Simulation summary

Task: estimate the r2SCAN+U result for Ca<sub>2</sub>NiWO<sub>6</sub> (space group R3, no. 146).
Answer: net magnetic moment μ 0.00 μB/atom

Q: What does DFT-r2SCAN give for Gd<sub>3</sub>SnB (space group Pm-3m, no. 221)?
A: The bulk modulus B<sub>0</sub> is 63 GPa.

Task: estimate the r2SCAN+rVV10 result for Ag<sub>3</sub>FeCl<sub>6</sub> (space group C2/m, no. 12).
Answer: maximum on-site magnetic moment 3.91 Bohr magnetons, magnetization 0.00 T and FM stabilisation energy against the most favourable competing order -23 meV per magnetic atom

Q: What does r2SCAN+U give for Cs<sub>3</sub>MnBr<sub>5</sub> (space group I4/mcm, no. 140)?
A: The calculated energy band gap is 4.27 eV.

Q: What does r2SCAN+rVV10 give for CsAg2As (space group I41/amd)?
A: The volumetric mass density is 5.20 g/cm^3, the decomposition energy ΔE<sub>d</sub> (compound minus competing phases) is 156 meV per atom and the cohesive energy is 2.71 eV atom⁻¹.

Task: estimate the r2SCAN+U+rVV10 result for CuTiCl6 (space group P-1).
Answer: volumetric mass density 2.86 g/cm^3 and decomposition energy ΔE<sub>d</sub> (compound minus competing phases) 58 meV per atom

Q: What does r2SCAN+U give for Cr<sub>3</sub>O<sub>8</sub> (space group P-3, no. 147)?
A: The formation energy is -1.63 eV atom⁻¹.

Q: What does DFT-PBE give for nickel tungstate (space group P4<sub>2</sub>/m, no. 84)?
A: The volumetric mass density is 3.66 g/cm^3, the decomposition energy ΔE<sub>d</sub> (compound minus competing phases) is 111 meV per atom and the cohesive energy is 5.89 eV atom⁻¹.